Simulation summary

We ran DFT-r2SCAN on Cu2PtNiSr4P4 in Imm2 and found that its V/N is 21 A^3/atom. We ran RPA@r2SCAN on Hf4PtRh in P4/mmm and found that its formation energy is -0.7 eV per atom. When ordered AgTe0.25S1.75 in P1 (biaxial ε_∥ = +2.4%, (001) plane) is calculated with DFT-r2SCAN, the lattice parameter a is 6.651 Å, the cell parameter along the b axis is 6.756 Å, the lattice constant c is 7.816 Å, the mass per unit volume is 4.656 g cm⁻³, the avg. NN distance r_NN is 2.318 Å and the shortest Te–neighbor distance in the first coordination shell is 2.350 Å. When Ca4Mg2Te5S in C2/m is calculated with DFT-PBEsol, the calculated band gap is 1.6 eV. We ran r2SCAN+rVV10 on 2H-WS2 (+2% uniaxial strain parallel to [1-100]) and found that its strain energy is 5.132 meV atom⁻¹ and its uniaxial stress (tension positive) is 4.555 GPa. We ran MACE-MPA-0 (machine-learned potential) on ordered Al0.25Sc0.25In0.5N in Cmmm and found that its V/N is 12 A^3/atom. When AlNiPtLa in R3m is calculated with DFT-HSE06, the V/N is 20 A^3/atom. We ran DFT-PBEsol on ordered Zn1.5Cd0.5OS in C2 (biaxial ε_∥ = +3%, (001) plane) and found that its softest optical mode frequency at q = 0 (negative if unstable) is 77.72 cm⁻¹. When RhTi2 in I4/mmm (biaxial ε_∥ = +1%, (100) plane) is calculated with r2SCAN+D3(BJ)-ATM, the V/N is 15 A^3/atom. When Ga2CaP2O7 in R32 is calculated with DFT-PBEsol (remark: doubtful: the cell is unstable against strain in DFT), the elastic stiffness c11 is 91.81 GPa, the elastic stiffness c12 is 122.2 GPa, the elastic stiffness c13 is 43.81 GPa, the elastic stiffness c33 is 107.0 GPa and the elastic stiffness c44 is 10.59 GPa. We ran DFT-r2SCAN on HfRuIrAl in F-43m (+2% uniaxial strain along [111], other dimensions held) and found that its avg. NN distance r_NN is 2.707 Å, its shortest Al–neighbor distance in the first coordination shell is 2.706 Å and its maximum distance from Al to its first-shell neighbors is 2.765 Å. When MoP2 in Cmc21 (+2.25% [001]/[010] shear strain) is calculated with DFT-r2SCAN (remark: doubtful), the λ is 0.178 and the electronic mean free path ℓ at 300 K is 16.25 nm. When ordered Mg0.5Hg0.5O in C2/c is calculated with DFT-r2SCAN, the effective mass of electrons is 0.48 m0. We ran PBEsol+SOC on CdCo3N in Pm-3m and found that its mean density of states in a window of roughly ±0.2 eV centred on E_F is 1.048 states/eV per atom, its largest local spin magnetic moment μ_spin is 1.051 Bohr magnetons and its highest atom-resolved orbital moment m_L in absolute value is 0.083 Bohr magnetons. When TaLuO4 in Cmcm is calculated with MVS (remark: doubtful), the hole effective mass (harmonic mean over directions) is 2.336 m0. When ordered Al0.5Ga0.5Se0.5S0.5 in Pm is calculated with PET-OMat-S+D3(BJ) (machine-learned potential), the arithmetic mean of the Voigt and Reuss shear moduli is 17.97 GPa, the VRH-averaged elastic modulus E is 45.33 GPa, the ω_max(Γ) of the simulation cell is 420.0 cm⁻¹, the mixing energy relative to Ga2SeS and Al2SeS in the P2/m structure is -19.88 meV atom⁻¹ and the VRH Poisson's ratio is 0.261.